Calculations on the (10-14) CdCaS2 surface [R-3m] with r2SCAN+rVV10 yield an ionization potential (IP) of 5.3 eV.

With r2SCAN, we obtain for Al4Rh6CsTe2 [P4/mmm] a magnetic moment of 0.0 Bohr magnetons per atom.

With HSE06, we obtain for Ga8SbAs7 [F-43m] a theoretical E_gap of 0.9 eV.

Calculations on Ti6PdZn [F4132] with r2SCAN+rVV10 yield a crystal density of 5.99 g/cm^3, a signed distance to the hull of all other phases (positive above) of 4 meV atom⁻¹, an E_coh of 4.69 eV atom⁻¹ and a total DOS at the Fermi energy of 1.05 per eV per atom.